Task: estimate the DFT-HSE06 result for Al<sub>2</sub>PdCaSi (Fmm2).
Answer: volume 18.5 Å3/atom

Task: estimate the DFT-PBEsol result for PdTi<sub>4</sub>S<sub>8</sub> (I-4m2).
Answer: wavenumber of the lowest-lying optical phonon at the Brillouin zone centre (negative if imaginary) 101.3 1/cm

Q: What does DFT-HSE06 give for Zn<sub>3</sub>Cd<sub>2</sub>S<sub>4</sub>Se (Imm2)?
A: The heat of formation is -0.87 eV per atom.

Q: What does DFT-r2SCAN give for Ti<sub>3</sub>ZrB<sub>2</sub> (Cm)?
A: The incompressibility is 148 GPa.

Task: estimate the DFT-r2SCAN result for S substituting for I in a sheet of SrHI (1 in 8) (remark: doubtful).
Answer: valence band maximum below the vacuum level 6.77 eV

Task: estimate the r2SCAN+SOC result for the neutral point defect Mo<sub>i</sub> in MoTi<sub>7</sub>CN<sub>3</sub> (Cm) (36-atom host supercell, chemical potentials taken from the elemental phases) (remark: doubtful: it includes the strain energy of another functional's geometry).
Answer: formation enthalpy 4.02 eV

Q: What does DFT-HSE06 give for the Zn<sub>2</sub>AgZr (110) surface (Fm-3m) (6.8 Å thick)?
A: The calculated band-gap energy is 0.00 eV.

Task: estimate the DFT (LDA) result for the SnNiY (10-10) surface (P-62m) (12.5 Å thick).
Answer: work function 3.52 eV

Q: What does DD-r2SCANH give for AlY<sub>2</sub>N<sub>3</sub> (C2/m)?
A: The calculated band-gap energy is 1.82 eV.

Task: estimate the vdW-DF3-opt1 result for a (001) slab of lithium superoxide (LiO<sub>2</sub>) (Pbca) (11.0 Å thick).
Answer: conduction band minimum below the vacuum level 4.72 eV

Task: estimate the r2SCAN+rVV10 result for a two-dimensional crystal of ZnSnS<sub>2</sub> (P6<sub>3</sub>mc) (1-layer) (remark: doubtful).
Answer: valence band maximum below the vacuum level 4.27 eV

Q: What does DFT-PBEsol give for a slab model of the (100) surface of NbTi<sub>2</sub>C (~10 Å thick, indexed on the ordered crystal's axes)?
A: The density of electronic states g(E) within roughly 0.2 eV on either side of the Fermi level is 1.049 states/eV per atom.

Task: estimate the DFT-HSE06 result for the neutral point defect Vac<sub>Ge</sub> (10-fold site) in Rh<sub>6</sub>BaGe<sub>4</sub> (P-6m2) (33-atom host supercell, chemical potentials taken from the elemental phases) (remark: doubtful: it includes the strain energy of another functional's geometry).
Answer: formation enthalpy 3.59 eV

Q: What does DFT-HSE06 give for the point defect Ta<sub>Mo</sub> in MoW<sub>3</sub> (C2/m) (1 out of 8)?
A: The energy of substitution is -0.57 eV.

Task: estimate the DFT-r2SCAN result for the point defect Au<sub>Ag</sub> (next to 2 Ag and 11 Co) in Ag<sub>2</sub>NiCo<sub>5</sub> (Cm) (1 out of 6).
Answer: density of electronic states g(E) within roughly 0.4 eV on either side of the Fermi level 0.865 states/eV per atom, spin polarization ratio near the Fermi energy -69.42 %, total spin moment per cell 29.95 μB and max. atomic spin moment m<sub>s</sub> 1.946 μB

Task: estimate the PET-OMat-S (machine-learned potential) result for V5Al4 (I4/mmm).
Answer: wavenumber of the lowest-lying optical phonon at the Brillouin zone centre (negative if imaginary) 143.1 1/cm

Task: estimate the PET-OMat-S+D3(BJ) (machine-learned potential) result for Cu substituting for Cd in CdZn2Te3 (Cc) (1 in 6).
Answer: energy of substitution 0.82 eV

Q: What does rVV10 give for a two-dimensional crystal of V<sub>2</sub>NiF<sub>12</sub> (P-1) (2-layer slab) (remark: doubtful)?
A: The electron effective mass is 7.12 m₀.

Task: estimate the DFT-PBEsol result for Cd4ZnSe2Te3 (R3m).
Answer: volume 30.5 Å3/atom

Q: What does optB88-vdW give for the neutral point defect Li<sub>i</sub> in AlGa<sub>5</sub>In<sub>2</sub>P<sub>8</sub> (P3m1) (48-atom host supercell, chemical potentials taken from the elemental phases) (remark: doubtful: it includes the strain energy of another functional's geometry)?
A: The formation enthalpy is 0.58 eV.

Q: What does DFT-r2SCAN give for the BiCuTlCl<sub>6</sub> (100) surface (C2) (13.8 Å thick)?
A: The surface energy γ is 0.17 J/m2.

Q: What does DFT-r2SCAN give for the point defect Ca<sub>Pd</sub> in delafossite CoPdO<sub>2</sub> (1 out of 7)?
A: The energy of substitution is -2.77 eV.

Q: What does DFT-r2SCAN give for GaHg<sub>2</sub>CuTe<sub>3</sub>S (Cm)?
A: The volume is 28.8 Å3/atom.

Task: estimate the DFT-HSE06 result for a (110) slab of polonium (Po) (Pm-3m) (11.7 Å thick).
Answer: work function 4.54 eV

Task: estimate the DFT-r2SCAN result for the neutral point defect La<sub>i</sub> in Zn<sub>9</sub>Ru<sub>2</sub>La<sub>3</sub> (C2/m) (28-atom host supercell).
Answer: max. displacement of host atoms 1.416 Å

Q: What does DFT-PBEsol give for the neutral point defect Vac<sub>Te</sub> (site 1 of 4) in Cd<sub>8</sub>STe<sub>7</sub> (Amm2) (32-atom host supercell, chemical potentials taken from the elemental phases)?
A: The formation enthalpy is 2.34 eV.

Task: estimate the optB88-vdW result for Ru<sub>10</sub>CrV (P1).
Answer: density of electronic states g(E) within roughly 0.4 eV on either side of the Fermi level 0.951 states/eV per atom

Q: What does DFT-HSE06 give for the neutral point defect B<sub>i</sub> in Ti<sub>6</sub>NO (P-31c) (64-atom host supercell, chemical potentials taken from the elemental phases) (remark: doubtful: it includes the strain energy of another functional's geometry)?
A: The formation enthalpy is -0.78 eV.

Task: estimate the HISS result for the point defect Pt<sub>Rh</sub> (site 2 of 3) in NiRh<sub>4</sub>Sr<sub>2</sub>Sb<sub>3</sub> (C222) (1 out of 12).
Answer: density of electronic states g(E) within roughly 0.4 eV on either side of the Fermi level 0.426 states/eV per atom, spin polarization ratio near the Fermi energy 8.56 %, total spin moment per cell 6.194 μB and max. atomic spin moment m<sub>s</sub> 1.004 μB

Q: What does r2SCAN+D3(BJ) give for a neutral Sn vacancy in Rb2CdSn (Cmcm) (32-atom cell, from the pure elements) (remark: doubtful: it includes the strain energy of another functional's geometry)?
A: The formation enthalpy is 2.01 eV.

Task: estimate the DFT-r2SCAN result for the point defect S<sub>Te</sub> in zinc telluride (ZnTe) (1 out of 16).
Answer: calculated maximum gap around the Fermi energy 1.717 eV and calculated E<sub>LUMO</sub> − E<sub>HOMO</sub> 1.717 eV
Measurements on undoped ZnTe (F-43m) find a band gap of 2.3 eV (bulk).

Task: estimate the DFT-PBEsol result for Cs2HfBr5I (I4mm).
Answer: incompressibility 11 GPa